DFT results

1. BiP6 (C2/m), +1.5% uniaxial strain along [001], other dimensions held: PBEsol average nearest-neighbor distance ⟨dNN⟩ 2.354 Å, min. P–1NN distance 2.231 Å, longest P bond length in the first coordination shell 2.904 Å